r²SCAN+rVV10 run on ordered In0.75Al0.25As (P-43m), substitutional W impurity at the Al site, chemically ordered alloy finished: d_min(W–As), q = +1 = 2.46 Å, W displacement from the ideal lattice site, charge state +1 = 0.01 Å
HSE06 hybrid DFT run on CuAu-I Ga0.5Al0.5As, substitutional W impurity at the Ga site, chemically ordered alloy finished: d_min(W–As), q = +1 = 2.46 Å, W displacement from the ideal lattice site, charge state +1 = 0.02 Å, d_min(W–As), q = 0 = 2.44 Å, W displacement from the ideal lattice site, charge state 0 = 0.03 Å, d_min(W–As), q = -1 = 2.43 Å, W displacement from the ideal lattice site, charge state -1 = 0.05 Å
HSE06 hybrid DFT run on zinc-blende InAs (F-43m), interstitial W (remark: this charge state isn't settled) finished: d_min(W–As), q = +3 = 2.52 Å